DFT results

r2SCAN+rVV10 gives calcium platinum silicide (CaPtSi) (Pnma, No. 62) a solar absorptance of a flat surface of 41 %, a plasmonic quality factor −ε1/ε2 at 633 nm of 0.58, an optical reflectivity at a wavelength of 633 nm of 59 %, a visible light transmission (VLT) at 10 nm film thickness of 45 % and a reflectivity difference ΔR between polarisations at λ = 633 nm of 23 points.

r2SCAN predicts that NiAs-type PtSb has a solar absorptance of a flat surface of 29 %, a plasmonic quality factor −ε1/ε2 at 633 nm of 0.79, an optical reflectivity at a wavelength of 633 nm of 70 %, a visible light transmission (VLT) at 10 nm film thickness of 25 %, a reflectivity difference ΔR between polarisations at λ = 633 nm of 10 points and a ratio of the second-largest to the largest principal plasma energy of 1.

r2SCAN gives yttrium cobalt silicide (YCo₂Si₂) (I4/mmm, No. 139) a solar absorptance of a flat surface of 45 %, a plasmonic quality factor −ε1/ε2 at 633 nm of 0.19, an optical reflectivity at a wavelength of 633 nm of 49 %, a reflectivity difference ΔR between polarisations at λ = 633 nm of 23 points and a ratio of the second-largest to the largest principal plasma energy of 0.68.

r2SCAN+rVV10 predicts that the Zr-Bi compound ZrBi (Pm3̄m, No. 221) has a solar absorptance of a flat surface of 44 %, a plasmonic quality factor −ε1/ε2 at 532 nm of 0.00, an optical reflectivity at a wavelength of 532 nm of 51 % and a visible light transmission (VLT) at 10 nm film thickness of 21 %.